DFT results

| formula | symmetry | system | functional | Bader charge of Y (one atom 4.6 Å from the defect's centre) [e] |
|---|---|---|---|---|
| cubic Y2O3 | No. 206 | Si incorporated on the Y sublattice next to an O vacancy defect (Si_{Y}–Vac_{O}), defect charge -3, Y site with CN = 6, host d(Y–O) = 2.25–2.33 Å | r2SCAN meta-GGA | 2.19 |